diamond cubic silicon in Fd-3m, substitutional vanadium impurity, charge 0, spin 1/2, about D2d symmetry, nucleus: Si with 4 Si at 2.36 Å, 5.94 Å from the atom with the most spin, mean of 4 alike
functional: DD-PBE0 on HSE06 geometries
remark: the ground state is unsure; sensitive to the k-mesh
net unpaired spin inside the atomic Voronoi polyhedron: -0.006 electrons

ferroelectric orthorhombic hafnium oxide, O_i center, charge -1, spin 1/2, about C1 symmetry, nucleus: Hf with 7 O at 2.05 to 2.21 Å, 2.07 Å from the atom with the most spin
functional: DD-PBE0 on HSE06 geometries
remark: this charge is never the stable one; the electron may be partly the host's own
net unpaired spin inside the atomic Voronoi polyhedron: -0.008 electrons

4H-SiC in P63mc, O on C's site next to P on Si's site, 4H polytype, charge +2, spin 1/2, on the hexagonal site of C and the quasi-cubic site of Si, about Cs symmetry, nucleus: Si with 4 C at 1.86 to 1.91 Å, 2.9 Å from the atom with the most spin, mean of 2 alike
functional: DD-PBE0 on HSE06 geometries
net unpaired spin inside the atomic Voronoi polyhedron: 0.028 electrons